Simulation summary

[LDA, of the electrons alone, at long wavelengths] rhombohedral BaTiO3 [R3m]: refractive index = 2.498, birefringence = 0.062; vs observed: BaTiO3 (P4mm): size of the birefringence = 0.097 (single crystal, at 450 nm); BaTiO3 (perovskite, P4mm): refractive index = 2.4
[DFT-r2SCAN] Rb3AuHfF6 [P4/mbm]: net magnetic moment = 0.00 μB/atom
[r2SCAN+rVV10] SnGeCl₂F₂ [Pc, no. 7]: calculated band gap = 3.90 eV
[DFT-HSE06] K₃Pb₂Sn₄H₃ [P31m, no. 157]: calculated least direct gap = 0.63 eV
[DFT-r2SCAN] K₄Al₃Si₃O₁₂Cl [P4̄3n, no. 218]: net magnetic moment = 0.00 μB/atom
[time-dependent LDA] TaOsPt₄Si [P4/mmm, no. 123]: main peak of electron energy loss by TDDFT = 27.9 eV
[rev-vdW-DF2] BeICl [Immm, no. 71]: density = 3.20 g/cm³
[DFT-PBEsol] YScAu2Si2 [P-6m2]: phonon-limited resistivity at 300 K along the best direction = 34.04 μΩ cm, ratio of the highest to the lowest resistivity by direction = 2.50, resistivity at 300 K of a square wire 8 nm wide = 94.4 μΩ cm
[r2SCAN+rVV10] Ba₂ZrTiS₆ [P2₁, no. 4], treated as non-magnetic: formation energy = -2.05 eV/atom
[r2SCAN, of the electrons alone, at long wavelengths] LiSrLaCl₆ [P3, no. 143]: birefringence = 0.030, refractive index = 1.835
[HSE06+D3] Ta₃O₇F [Cmm2, no. 35]: formation energy = -2.96 eV/atom
[DFT-r2SCAN] YSeI [Pmmn, no. 59]: electronic permittivity by r2SCAN = 5.06
[r2SCAN+rVV10] LiAt (lithium astatide) [Fm3̄m, no. 225]: net magnetic moment = 0.00 μB/atom
[DFT-HSE06] Lu₂MgSe₄ [P2/m, no. 10]: calculated band gap = 1.98 eV
[r2SCAN+rVV10] PdSi₅P₄ [I4̄, no. 82] (remark: without LO-TO splitting): highest zone-center phonon frequency = 515 cm-1
[r2SCAN+rVV10] SrCaAs₂O₇ [C2, no. 5]: density = 3.92 g/cm³, energy above competing phases = 37 meV/atom, cohesive energy = 5.05 eV/atom